r²SCAN-D4//PBE0-D3(BJ) run on gas-phase reaction Ga(SiH3)3 → Ga(SiH3)2 + SiH3 (remark: not checked against measurements) finished: enthalpy of bond dissociation at 298 K = 258.4 kJ/mol
CCSD(T)//PBE0-D3(BJ) run on gas-phase reaction Bi(vinyl)3 → Bi(vinyl)2 + vinyl (remark: not checked against measurements) finished: enthalpy of bond dissociation at 298 K = 238.0 kJ/mol
ωB97M(2)//PBE0-D3(BJ) run on gas-phase reaction Sn(nPr)Cl3 → SnCl3 + nPr finished: enthalpy of bond dissociation at 298 K = 286.5 kJ/mol
ωB97M(2)//PBE0-D3(BJ) run on gas-phase reaction Ge(NHtBu)4 → Ge(NHtBu)3 + NHtBu (remark: not checked against measurements) finished: enthalpy of bond dissociation at 298 K = 324.8 kJ/mol
ωB97M(2)//PBE0-D3(BJ) run on gas-phase reaction Si(OH)2 → Si(OH) + OH (remark: not checked against measurements) finished: enthalpy of bond dissociation at 298 K = 529.7 kJ/mol
ωB97M(2)//PBE0-D3(BJ) run on gas-phase reaction GeH2(OMe2) → GeH2 + Me2O (remark: not checked against measurements) finished: enthalpy of bond dissociation at 298 K = 71.8 kJ/mol
ωB97M(2)//PBE0-D3(BJ) run on the gas-phase reaction Ru(EtCp)Me(CO)2 → Ru(EtCp)(CO)2 + Me (remark: not checked against measurements) finished: enthalpy of bond dissociation at 298 K = 246.9 kJ/mol
ωB97M-V//PBE0-D3(BJ) run on gas-phase reaction ScPh3 → ScPh2 + Ph (remark: not checked against measurements) finished: enthalpy of bond dissociation at 298 K = 349.4 kJ/mol, Gibbs free energy change of the reaction at 298 K and 1 bar = 291 kJ/mol, Gibbs free energy change of the reaction at 500 K and 1 bar = 249 kJ/mol, Gibbs free energy change of the reaction at 700 K and 1 bar = 209 kJ/mol
PBE0-D3(BJ) run on gas-phase reaction Si(NMe2)3 → Si(NMe2)2 + NMe2 (remark: not checked against measurements) finished: enthalpy of bond dissociation at 298 K = 198.3 kJ/mol, reaction entropy at 298 K and 1 bar = 163 J/(mol K)
CCSD(T)//PBE0-D3(BJ) run on gas-phase reaction MgI2 → MgI + I (remark: not checked against measurements) finished: enthalpy of bond dissociation at 298 K = 324.4 kJ/mol
ωB97M-V//PBE0-D3(BJ) run on the gas-phase reaction TiCl3(NC4H8) → TiCl3 + NC4H8, NC4H8: pyrrolidino (remark: not checked against measurements; unsure, as CCSD(T) disagrees) finished: enthalpy of bond dissociation at 298 K = 278.6 kJ/mol, Gibbs free energy change of the reaction at 298 K and 1 bar = 227 kJ/mol, Gibbs free energy change of the reaction at 500 K and 1 bar = 189 kJ/mol, Gibbs free energy change of the reaction at 700 K and 1 bar = 152 kJ/mol
ωB97M-V//PBE0-D3(BJ) run on gas-phase reaction NiCl2(AsH3) → NiCl2 + AsH3 (remark: this method missed its lab check) finished: enthalpy of bond dissociation at 298 K = 59.2 kJ/mol, Gibbs free energy change of the reaction at 298 K and 1 bar = 28 kJ/mol, Gibbs free energy change of the reaction at 500 K and 1 bar = 5 kJ/mol, Gibbs free energy change of the reaction at 700 K and 1 bar = -18 kJ/mol
ωB97M-V//PBE0-D3(BJ) run on the gas-phase reaction SnMe3(OH) → SnMe2(OH) + Me finished: enthalpy of bond dissociation at 298 K = 288.6 kJ/mol, Gibbs free energy change of the reaction at 298 K and 1 bar = 242 kJ/mol, Gibbs free energy change of the reaction at 500 K and 1 bar = 209 kJ/mol, Gibbs free energy change of the reaction at 700 K and 1 bar = 176 kJ/mol
CCSD(T)//PBE0-D3(BJ) run on gas-phase reaction SnF4(NH3) → SnF4 + NH3 (remark: not checked against measurements) finished: enthalpy of bond dissociation at 298 K = 112.7 kJ/mol
CCSD(T)//PBE0-D3(BJ) run on gas-phase reaction SiH2Br2 → SiH2Br + Br finished: enthalpy of bond dissociation at 298 K = 382.7 kJ/mol
CCSD(T)//PBE0-D3(BJ) run on the gas-phase reaction Sc(OtBu)3 → Sc(OtBu)2 + OtBu (remark: not checked against measurements) finished: enthalpy of bond dissociation at 298 K = 497.4 kJ/mol
CCSD(T)//PBE0-D3(BJ) run on gas-phase reaction GaH2(OH) → GaH2 + OH (remark: not checked against measurements) finished: enthalpy of bond dissociation at 298 K = 456.9 kJ/mol
PBE0-D3(BJ) run on gas-phase reaction Ga(NEt2)3 → Ga(NEt2)2 + NEt2 (remark: not checked against measurements) finished: enthalpy of bond dissociation at 298 K = 290.9 kJ/mol, reaction entropy at 298 K and 1 bar = 211 J/(mol K)
ωB97M(2)//PBE0-D3(BJ) run on gas-phase reaction GeMe3(dmp) → GeMe3 + dmp, dmp: 3-dimethylaminopropyl (remark: not checked against measurements) finished: enthalpy of bond dissociation at 298 K = 332.6 kJ/mol
PBE0-D3(BJ) run on gas-phase reaction ZrCl4(CO) → ZrCl4 + CO (remark: not checked against measurements) finished: enthalpy of bond dissociation at 298 K = 26.0 kJ/mol, reaction entropy at 298 K and 1 bar = 129 J/(mol K)
PBE0-D3(BJ) run on gas-phase reaction ZrPh4 → ZrPh3 + Ph (remark: not checked against measurements) finished: enthalpy of bond dissociation at 298 K = 344.3 kJ/mol, reaction entropy at 298 K and 1 bar = 184 J/(mol K)
CCSD(T)//PBE0-D3(BJ) run on gas-phase reaction RuH2(CO)4 → RuH2(CO)3 + CO finished: enthalpy of bond dissociation at 298 K = 152.7 kJ/mol
r²SCAN-D4//PBE0-D3(BJ) run on gas-phase reaction Ni(CO)3(PEt3) → Ni(CO)3 + PEt3 (remark: this method missed its lab check) finished: enthalpy of bond dissociation at 298 K = 169.2 kJ/mol
ωB97M(2)//PBE0-D3(BJ) run on the gas-phase reaction WOCl4(AsH3) → WOCl4 + AsH3 (remark: this method missed its lab check) finished: enthalpy of bond dissociation at 298 K = 38.2 kJ/mol
r²SCAN-D4//PBE0-D3(BJ) run on gas-phase reaction HfF4(C2H4) → HfF4 + C2H4 (remark: not checked against measurements) finished: enthalpy of bond dissociation at 298 K = 32.3 kJ/mol
r²SCAN-D4//PBE0-D3(BJ) run on gas-phase reaction Zr(OH)(OMe)3 → Zr(OH)(OMe)2 + OMe (remark: not checked against measurements) finished: enthalpy of bond dissociation at 298 K = 443.9 kJ/mol
CCSD(T)//PBE0-D3(BJ) run on the gas-phase reaction AlMe3(NHMe2) → AlMe3 + HNMe2 finished: enthalpy of bond dissociation at 298 K = 119.9 kJ/mol
ωB97M-V//PBE0-D3(BJ) run on gas-phase reaction ZnCl(NMe2) → Zn(NMe2) + Cl finished: enthalpy of bond dissociation at 298 K = 449.3 kJ/mol, Gibbs free energy change of the reaction at 298 K and 1 bar = 410 kJ/mol, Gibbs free energy change of the reaction at 500 K and 1 bar = 381 kJ/mol, Gibbs free energy change of the reaction at 700 K and 1 bar = 351 kJ/mol
PBE0-D3(BJ) run on the gas-phase reaction TaBr2 → TaBr + Br (remark: a ground state's spin is unsure; spin-orbit coupling is treated only roughly) finished: enthalpy of bond dissociation at 298 K = 468.5 kJ/mol, reaction entropy at 298 K and 1 bar = 119 J/(mol K)
r²SCAN-D4//PBE0-D3(BJ) run on the gas-phase reaction BH(NMe2)2 → BH(NMe2) + NMe2 (remark: not checked against measurements) finished: enthalpy of bond dissociation at 298 K = 432.2 kJ/mol
ωB97M(2)//PBE0-D3(BJ) run on gas-phase reaction CdCl → Cd + Cl finished: enthalpy of bond dissociation at 298 K = 188.7 kJ/mol
r²SCAN-D4//PBE0-D3(BJ) run on gas-phase reaction Pt(CO)3(NH3) → Pt(CO)2(NH3) + CO (remark: not checked against measurements) finished: enthalpy of bond dissociation at 298 K = 85.8 kJ/mol